First-principles data

With rev-vdW-DF2, we obtain for the reaction Ir(Me-amd)(CO)2* → Ir(CO)2* + Me-amd* on Ir(111) precovered with 7.4 O per nm² (1.61 nm² cell, Me-amd: N,N'-dimethylacetamidinate) (remark: this method missed its lab check on clean surfaces' barriers; DFT didn't follow the whole path) an E_a from the adsorbed reactant of 0.96 eV and a transition-state level on the energy profile, with the gas-phase reactant as zero of -1.31 eV. Calculations on HI(ads) → H(ads) + I(ads) on Mo(321) with 6.3 I atoms per nm² preadsorbed (in-plane cell area 1.11 nm²) with RPBE//rev-vdW-DF2 (remark: an adsorbed state may be short-lived; the reactant is unbound in this method, so this means little) yield an E_a from the adsorbed reactant of 0.13 eV.